{"formula": "magnesium sulfide (MgS)", "sg": "P63mc, no. 186", "case": "neutral Mg vacancy (V_Mg) (site 3 of 4), 64-atom cell", "xc": "GGA-PBEsol", "total magnetization of the cell [μB]": 2, "maximum local spin moment [μB]": 0.381}
{"formula": "ordered W0.5Mo0.5Se2", "sg": "P-3m1, no. 164", "case": "vanadium-on-Mo substitution, 1 in 6", "xc": "PBE+D3(BJ)", "remark": "doubtful", "total magnetization of the cell [μB]": 0.469, "maximum local spin moment [μB]": 0.165}
{"formula": "α-Si3N4", "sg": "P31c", "case": "Al substituting for Si (site 1 of 2), 1 in 12", "xc": "SCAN", "remark": "doubtful: the moment doesn't fit the electron count, so bands are partly filled on this k-mesh", "total magnetization of the cell [μB]": 0.500, "maximum local spin moment [μB]": 0.127}
{"formula": "ordered Hf0.5Ti0.5O2", "sg": "P21212, no. 18", "case": "Nb-on-Ti substitution (Nb_Ti), 1 in 4", "xc": "mBJ", "total magnetization of the cell [μB]": 1, "maximum local spin moment [μB]": 0.549}
{"formula": "ordered Ga0.25In0.75N", "sg": "P3m1, no. 156", "case": "C-on-N substitution (C_N) (site 3 of 4), 25% C", "xc": "GGA-PBE", "remark": "doubtful", "total magnetization of the cell [μB]": 0.196, "maximum local spin moment [μB]": 0.052}
{"formula": "LiF", "sg": "I4/mmm", "case": "Cd substituting for Li, under +0.5% of biaxial strain in the (001) plane, 1 in 16", "xc": "GGA-PBE", "total magnetization of the cell [μB]": 1, "maximum local spin moment [μB]": 0.172}
{"formula": "Na3ZrF8", "sg": "Cmcm, no. 63", "case": "neutral F vacancy (V_F) (next to 1 Na and 1 Zr), 24-atom cell", "xc": "BLYP", "total magnetization of the cell [μB]": 1, "maximum local spin moment [μB]": 0.419}
{"formula": "Mg2SnSiN4", "sg": "Pc, no. 7", "case": "neutral N vacancy (V_N) (site 1 of 4), 32-atom cell", "xc": "r²SCAN", "total magnetization of the cell [μB]": 1, "maximum local spin moment [μB]": 0.066}